crystal, symmetry, case, method, remark, result
Nb2Co, #164, ε_biax = -1% in the (0001) plane, PBEsol, -, strain energy 2.873 meV per atom; average in-plane stress (tensile positive) -2.797 GPa
Ba2In5Al3, P-4m2, +0.75% biaxial strain in the (001) plane, PBEsol, -, cell volume per atom 26.9 A^3/atom
Mn3Pt7, #12, -1% uniaxial deformation along [010], r2SCAN, -, calculated electronic band gap 0.00 eV
LaMn2, #227, -, r2SCAN+rVV10, not the ground state, cell volume per atom 20.9 A^3/atom